Computed values

| compound | space group | case | theory | remark | result |
|---|---|---|---|---|---|
| CH<sub>2</sub>CCHC(ads) → CH<sub>2</sub>C(ads) + CHC(ads) on O-covered Ir(111), initial O coverage 3.9 atoms nm⁻² | - | supercell area of 1.03 nm² | harmonic transition-state theory on rev-vdW-DF2 | this method missed its lab check on clean surfaces' barriers | log10 of the forward rate constant in s⁻¹ (200 °C) -0.9; log10 of the forward rate constant in s⁻¹ (300 °C) 1.7; log10 of the forward rate constant in s⁻¹ (400 °C) 3.5; log10 of the backward rate constant in s⁻¹ (300 °C, per site at unit coverages) 4.9 |
| non-crystalline In-Ga oxide of metal composition In:Ga = 1:5 | - | Ga atom (bonded to 4 O at 1.80 to 1.88 Å) (the higher in coupling of 2 such), quenched, defect-free, sample ID 4 | HSE06 on r2SCAN geometries | such values missed their lab check; a learned potential made the glass | quadrupole coupling C_Q of ⁷¹Ga 25.7 MHz |
| hydroxylated (001) surface of anatase TiO<sub>2</sub> with 4.7 terminal OH groups per nm² | - | N atom (bonded to 2 H and N, and to Ti of the surface; one of 2 alike) of intact adsorbed N2H4, surface coverage 0.78 nm⁻² | r2SCAN on r2SCAN+rVV10 geometries | the real surface's full reconstruction is left out | Bader charge of N (ground state) -0.81 e; Bader charge of N (with the core hole, counting its charge) -0.94 e; adsorbate's gain of Bader electrons with the core hole (which overstates the charge transfer) 0.24 |
| one water molecule incorporated either molecularly or dissociatively (two OH) in amorphous GaZnO of composition Ga:Zn = 2:1 | - | averaged over sites lining voids, E<sub>F</sub> at E<sub>C</sub>, relative to water in the gas phase | r²SCAN | a learned potential made the glass; not checked against measurements, and a related check on crystals missed; without dispersion | formation energy (charge 0, as two hydroxyls) -1.03 eV; formation energy (charge 0, as a whole molecule) -0.82 eV |
| alpha-alumina | R-3c, #167 | Ga-on-Al substitution paired with a Hf-on-Al substitution, charge 0, spin 1/2, about C3 symmetry, nucleus: Ga with 3 O at 1.87 Å, part of the defect and with the most spin | PBEsol on HSE06 geometries | this charge is never the stable one; the isotropic part lacks core polarization | isotropic ⁶⁹Ga hyperfine coupling a 3916 MHz; axial ⁶⁹Ga hyperfine coupling b (A∥ = a + 2b) 63.1 MHz |
| amorphous Ga2O3 | - | O atom (bonded to 3 Ga; 2.84 Å from the defect) at an O vacancy holding two H (charge +2; as one H on metal and a hydroxyl; the missing O was bonded to 3 Ga; nearest metals Ga at 1.7 Å, Ga at 2.1 Å, Ga at 2.9 Å, Ga at 3.3 Å and Ga at 3.4 Å) | LAK on r2SCAN geometries | such values missed their lab check; a learned potential made the glass | quadrupole coupling C_Q of ¹⁷O 6.23 MHz |
| RuAl(110)/Pca2_1-Hf<sub>0.5</sub>Zr<sub>0.5</sub>O<sub>2</sub>(001)/RuAl(110) heterostructure under short-circuit boundary conditions | - | 8 cation planes thick, ordered alloy, CsCl-type RuAl strained to fit the film, abrupt single-domain model, polarization counted from cubic fluorite, with 1 O removed for each outermost cation at its top interface | LDA on r2SCAN+rVV10 geometries | not checked against measurements; a band edge may be pinned at the Fermi level; such voltages were far off in lab checks, mostly with the wrong sign | built-in voltage (top electron barrier minus bottom, at zero displacement field) -0.64 V |
| non-crystalline In-Ga oxide of metal composition In:Ga = 2:1 | - | O atom (neighbours In at 2.05 Å (which has 5 O), In at 2.06 Å (5 O), In at 2.16 Å (6 O); 2.6 Å from the defect) at an O vacancy (charge +2; the missing O was bonded to 4 In; nearest metals In at 2.3 Å, In at 2.4 Å, In at 2.5 Å, In at 2.8 Å and In at 3.0 Å), spectral broadening 1 eV, measured ZnO peak used as the energy calibration standard | r2SCAN with half a core hole | such values missed their lab check; a learned potential made the glass | peak energy of the O K-edge absorption (5th of 5 peaks) 544.9 eV |
| trigonal W<sub>2</sub>C (ditungsten carbide) | P-31m, #162 | Fe-on-W substitution | r²SCAN | - | Bader charge of Fe 0.69 e; magnetic moment of Fe 2.76 μB; relaxation volume -2.2 Å³; shortest Fe-C distance 2.05 Å |
| 4H-SiC(000-1), with one H on each top C atom, after adsorbing 3.1 HCl per nm² | - | 0.98 nm² cell | HSE06//r2SCAN+rVV10 | a rebuilt layer, which a real surface needn't reach; on the hexagonally stacked one of this polytype's two terraces; r2SCAN+rVV10 missed its lab check on level shifts | shift of the vacuum level from the unmodified surface (against the potential deep in the slab) 0.92 eV |
| zinc-blende indium phosphide | - | As-on-In substitution, total spin moment of 1 μB in the +1 charge state and 0 μB in the 0 charge state | DD-r2SCAN | such values missed their lab check | emission width at 0 K (electron capture at charge +1) 0.16 eV; emission width at 0 K (hole capture at charge 0) 0.16 eV |
| hexagonal NbSi<sub>2</sub> (niobium disilicide) | P6<sub>2</sub>22, #180 | Mg-on-Nb substitution | r²SCAN | - | Bader charge of Mg 1.64 e; magnetic moment of Mg 0 μB; relaxation volume 2.9 Å³; shortest Mg-Si distance 2.64 Å; shortest Mg-Nb distance 3.25 Å |
| (2×2)-O/Ru(0001) (0.25 ML, hcp hollow) | - | Si atom (in C8H20N2Si; bonded to 2 N, and to O and 2 Ru of the surface) of reacted SiH2(NEt2)2 (split into C8H20N2Si (on O and Ru) and 2 × H (on Ru)), surface coverage 0.57 nm⁻² | PBEsol ΔSCF on r2SCAN+rVV10 geometries | its lab check passed, but had no case like this; other products may be lower | core-level Si 2p3/2 binding energy (from the Fermi level, calibrated to one measured line) 100.73 eV |
| fluorinated bixbyite In2O3(111), with 3.4 F per nm² | - | ligand transfer F* + Sn(acac)2 → acac* + SnF(acac), which hands acac to a top In atom (originally bonded to 3 O and 3 F), 1.78 nm² cell | RPBE//r2SCAN+rVV10 | r2SCAN+rVV10 missed its lab check on barriers; a higher saddle may lie on the way; a lower path may exist; the barrier may be largely the molecule's release from another site; the reagent may bind far more strongly at the surface's O | activation barrier (from the adsorbed state) 1.28 eV |
| thermal ALD of Mo on Mo(110) from MoCp2Cl2, then H2O | - | doses: 10 Pa for 2 s then 100 Pa for 10 s, with 5 s purges | a mean-field microkinetic model on r2SCAN+rVV10//rev-vdW-DF2 (worse than guessing on published processes) | this model missed its lab check; the precursor already loosens a ligand as it lands; the model has no sink for the precursor's carbon, so any that stays limits growth; saturation is unsure, as dense layers rebuild the surface; no growth of Mo, with solid MoO2 favoured; that may be false, as this functional puts deposition too far uphill | net Mo growth per cycle (400 °C) 0.00 atoms/nm² |
| bare β-Si3N4(0001) | - | band of the symmetric C-H stretch of CH3 bonded to N (one mode per cell) at the reacting site after the step SiMe3(NMe2) → SiMe3* + NMe2*, 1.5 nm² cell | r2SCAN+rVV10 | such values missed their lab check in r2SCAN+rVV10; the product may have lower forms | harmonic wavenumber 2976 cm-1; anharmonic wavenumber (Morse estimate) 2841 cm-1; harmonic wavenumber with D in place of H 2141 cm-1 |
| (0001) facet of hexagonal wurtzite ZnO hydroxylated to 5.6 bridging OH sites per nm² | - | band of the Hf-O stretch of O bonded to Hf and Zn (one mode per cell) at the reacting site after the step O-H* + HfCl4 → O-HfCl3* + HCl, 1.1 nm² surface cell | r2SCAN+rVV10 | the slab has an unscreened polarization field; the product may have lower forms | mean length of the stretching bonds 1.854 Å; Cartesian force constant between the bond's two atoms (along the bond) 30.6 eV/Å² |
| α-quartz silica | P3<sub>2</sub>21, #154 | S-on-O substitution paired with interstitial O, global-minimum configuration found for each charge state | r²SCAN | not checked against measurements | lowest principal value of the elastic dipole (positive if it expands the crystal) (charge -2, Fermi level at the valence band top) 8.6 eV; middle principal value of the elastic dipole (positive if it expands the crystal) (charge -2, Fermi level at the valence band top) 11.2 eV; highest principal value of the elastic dipole (positive if it expands the crystal) (charge -2, Fermi level at the valence band top) 18.1 eV |
| c-silicon | - | Cl substitutional, net charge: +2, unpaired electrons: 1 | r²SCAN | rough, as an atom is too loosely held to be harmonic; its structure depends on the supercell's size | stretching force constant between Cl and Si (the nearest Si) 2.6 eV/Å²; stretching force constant between Cl and Si (the 2nd to 4th nearest Si) -0.6 eV/Å² |
| hexagonal gallium nitride | - | Mn-on-Ga substitution paired with a Sc-on-Ga substitution, charge +1, spin 3/2, about Cs symmetry, nucleus: Ga with 4 N at 1.92 to 1.97 Å, 3.24 Å from the atom with the most spin, mean of 2 alike | r2SCAN on HSE06 geometries | - | quadrupole coupling eQVzz/h of ⁶⁹Ga 15.4 MHz; net spin on the atom (in its Voronoi cell) 0.013 electrons |
| tetragonal NbAl<sub>3</sub> (niobium trialuminide) | I4/mmm, #139 | D0₂₂-type, tensile strain along [111] with all other stress components relaxed | r²SCAN | - | distance between the Nb-Al neighbours that the load stretches most (at 12.5% tensile strain) 3.163 Å |
| Nb_5 cluster on the clean m-HfO<sub>2</sub>(-111) surface | - | lowest-energy geometry found, no chemical reaction with the support | rev-vdW-DF2 | the same calculation in r2SCAN+rVV10 missed its lab check; rests on an intact structure that is metastable against reacting with the surface | binding energy per atom against isolated adatoms (positive if bound) 2.49 eV; energy to detach one atom as an isolated adatom 3.12 eV |
| an adlayer of CH3C on Al-terminated Ni2Al3(10-11) | - | 1.21 nm² cell | r2SCAN+rVV10//rev-vdW-DF2 | not checked against measurements; the surface itself rearranges | mean formation energy per adsorbate (9.1 per nm², against CH4(g) and H2(g)) 2.33 eV |
| Al<sub>2</sub>O<sub>3</sub> film on the As-terminated GaAs(001) substrate | - | As atom (bonded to 1 As at 2.48 Å, 2 Ga at 2.49 to 2.52 Å and 1 Al at 2.77 Å; 0.0 Å from the defect's centre; 1.0 Å into the GaAs from the interface) at an As dangling bond (backed by two Ga and one Al) (charge +1; 1.0 Å into the GaAs from the interface) in a stack | r2SCAN ΔSCF on HSE06 geometries | atoms' shifts narrowly missed their lab check; one small model of the interface | core-level As 3d binding-energy shift (relative to the same atom without the defect) 0.41 eV |